DFT results

When orthorhombic CuLuSrSe3 in Cmcm, #63 is calculated with HSE06, the calculated widest DOS gap near the Fermi level EF is 1.986 eV and the calculated E_LUMO − E_HOMO is 1.986 eV.
We ran HISS on Pb substituting for Sb in NiSnSb in R-3m (1 in 8) and found that its N(E) within ~0.4 eV of EF is 0.373 states/eV per atom.
When Pb substituting for Ta in TaIrSi in Pnma (1 in 8) is calculated with r²SCAN, the N(E) within ~0.4 eV of EF is 0.352 states/eV per atom.
We ran HSE06 on NiAs-type NbS in P63/mmc and found that its N(E) within ~0.4 eV of EF is 0.510 states/eV per atom.